According to r2SCAN, harmonic, intermetallic Sr3Au8 in Immm, #71 has a minimum optical phonon frequency at q = 0 (r2SCAN, imaginary given as negative) of 21 1/cm, a r2SCAN wavenumber of the highest optical mode at Γ excluding the non-analytical term of 145 1/cm, a lowest cell-doubling phonon frequency (r2SCAN, negative if imaginary) of 11 1/cm, a frequency of the most unstable phonon mode from r2SCAN (negative, or 0 if all modes are stable) of 0 1/cm, a maximum phonon frequency (r2SCAN) of 152 1/cm and an average phonon frequency (r2SCAN) of 81 1/cm.

According to r2SCAN+U, lithium manganese oxide (Li2Mn3O7) in P-1, #2 has a formation enthalpy of -2.02 eV/atom.